{"formula": "low-density a-InGaZnO4 model with ρ = 5.53 g·cm⁻³", "case": "O atom (bonded to 1 In, 1 Ga and 1 Zn; 3.71 Å from the defect) at an O vacancy holding two H (charge +2; as one H on metal and a hydroxyl; the missing O was bonded to 2 In, 1 Ga and 1 Zn; nearest metals Ga at 1.7 Å, Zn at 2.0 Å, In at 2.6 Å, In at 2.9 Å and Ga at 3.1 Å)", "xc": "r2SCAN", "remark": "such values missed their lab check; a learned potential made the glass", "electric quadrupole coupling constant C_Q of the O-17 nucleus [MHz]": 6.00, "EFG asymmetry parameter η": 0.51}
{"formula": "tetragonal niobium arsenide", "sg": "I4_1md", "case": "free-standing (112) nanofilm (thickness 1.13 nm), 10 atomic layers, unlike faces with the top one Nb-terminated, 300 K, current along [11-1]", "xc": "PBEsol on rescaled r2SCAN geometries", "remark": "not checked against measurements; functionals differ widely on its moments", "Sharvin conductance per unit width with EF shifted by -0.2 eV [G₀/nm]": 2.66, "Sharvin conductance per unit width with EF shifted by -0.1 eV [G₀/nm]": 3.73, "Sharvin conductance per unit width with EF shifted by +0.1 eV [G₀/nm]": 3.11, "Sharvin conductance per unit width with EF shifted by +0.2 eV [G₀/nm]": 3.82}
{"formula": "Pt(PF3)4/hydroxylated α-Al2O3(0001), bridging OH density 15.3 nm⁻²", "case": "coverage 0.73 per nm², intact", "xc": "RPBE-D3//r2SCAN+rVV10", "remark": "not checked against measurements", "ΔE_ads (negative means binding) [eV]": -0.70}
{"formula": "HF-mediated Si–N bond cleavage in the Si(NH2)2(OH)-NHSiH3 cluster model of SiN_x in water", "case": "3 further explicit waters, etchant at 1 mol/L, associative path", "xc": "PBE0-D3(BJ)/SMD//B3LYP-D4", "remark": "this method missed its lab check; the change with temperature is unreliable; probably overstates the barrier, as another protonated group would leave first; ωB97M-V's Si-N barriers are far below those from measured etch rates", "log10 k (Eyring, per bond, k in s⁻¹, 80 °C, 1 M etchant)": 5.7}
{"formula": "antipolar orthorhombic (Pbca) HfO2 with Al on 3.12% of the cation sites, Sc on 3.12% of the cation sites and compensating vacancies on 1.56% of the O sites", "case": "stress-free, one quasi-random Hf30AlScO63 cell", "xc": "r2SCAN+rVV10", "average volume per cation [Å³]": 32.66}
{"formula": "amorphous In-Ga-Zn oxide (In:Ga:Zn = 1:1:4)", "case": "O atom (bonded to 1 In and 4 Zn; to 1 In and 3 Zn without the defect; 2.76 Å from the defect) at an O vacancy holding two H (charge +2; as one H on metal and a hydroxyl; the missing O was bonded to 1 In and 3 Zn; nearest metals Zn at 1.9 Å, Zn at 2.0 Å, Zn at 2.4 Å, In at 2.6 Å and Ga at 3.1 Å)", "xc": "r2SCAN", "remark": "such values missed their lab check; a learned potential made the glass", "electric quadrupole coupling constant C_Q of the O-17 nucleus [MHz]": 3.60, "EFG asymmetry parameter η": 0.45}
{"formula": "the aqueous equilibrium [Pt(H2O)4]²⁺ ⇌ [Pt(OH)(H2O)3]⁺ + H⁺", "xc": "PBE0-D3(BJ)/SMD//B3LYP-D4 with 12 explicit outer waters", "remark": "the same calculation in ωB97M-V/SMD missed its lab check; the method's mean absolute error on like measurements is 2.2 log units", "pK_a at 25 °C": 0.5}
{"formula": "SiOCH model surface of methylated a-SiO2 (2.8 Si-CH3/nm², 1.4 OH/nm²)", "case": "reaction O-H* + HfCp2Me2 → O-Hf(C5H5)2Me* + CH4 (HfCp2Me2 = bis(cyclopentadienyl)dimethylhafnium), 1.45 nm² cell, gas at 10 Pa", "xc": "transition-state theory on rev-vdW-DF2//r2SCAN+rVV10", "remark": "this method missed its lab check on sticking probabilities; one patch of a glass that a learned potential made; the slab may have a lower form", "Ea(from adsorbed state, 250 °C) in the Arrhenius rate law [eV]": 0.36, "log10(k/s⁻¹) from the adsorbed state at 250 °C": 7.6, "lg(k_rev/s⁻¹), T = 250 °C": -13.7, "log10 of the reactive sticking coefficient at 250 °C": -5.0}
{"formula": "an isolated pair of neutral Pd and Cs atoms", "case": "lowest electronic state found, spin-unrestricted", "xc": "scalar-relativistic r2SCAN", "⟨S**2⟩ at r = 2.4 Å": 0.75}
{"formula": "defective WZ ZnO with an uncompensated vacancy fraction of 4.17% on the O sublattice", "case": "stress-free, Zn48O46 cell", "xc": "PBEsol", "remark": "not checked against measurements", "kt2 (electromechanical coupling) [%]": 6.7}
{"formula": "the aqueous conversion of [Cu(C6H15NO3)(H2O)]⁺ (roughly tetrahedral, singlet, ligand bound by 2 alcohol OH and 1 amine N, protonated at alcohol O and coordinated alcohol O ×2) to [Cu(C6H15NO3)(H2O)2]⁺ (tetrahedral, singlet, ligand bound by 1 alcohol OH and 1 amine N, protonated at alcohol O ×2 and coordinated alcohol O)", "case": "balanced by liquid water; ligand, in any protonation state: triethanolamine", "xc": "PBE0-D3(BJ)/SMD//B3LYP-D4 with no outer waters", "remark": "not checked against measurements", "standard-state Gibbs free energy change (25 °C) [kJ/mol]": 24.1}
{"formula": "the aqueous conversion of [Ta(C2H4O2)(OH)3(H2O)] (distorted octahedral, singlet, ligand bound by 2 alcohol O) to [Ta(C2H5O2)(OH)4] (octahedral, singlet, ligand bound by 1 alcohol O and 1 alcohol OH, protonated at coordinated alcohol O)", "case": "balanced by liquid water; ligand, in any protonation state: ethylene glycol", "xc": "r2SCAN-D4/SMD//B3LYP-D4 with no outer waters", "remark": "not checked against measurements", "standard-state Gibbs free energy change (25 °C) [kJ/mol]": 9.6}